Calculated properties

crystal  case  theory  remark  net magnetic moment (spin only) in charge state -1 [μB]  peak single-atom spin from Hirshfeld population analysis, on Y, in the -1 charge state [μB]
missing O atom with 2 Y in place of 2 of its Hf neighbours near the interface of monoclinic HfO2(001) on amorphous SiO2  0.7 Å into the monoclinic HfO2 from interface 1  HSE06 hybrid DFT  one site in one model  1  0.37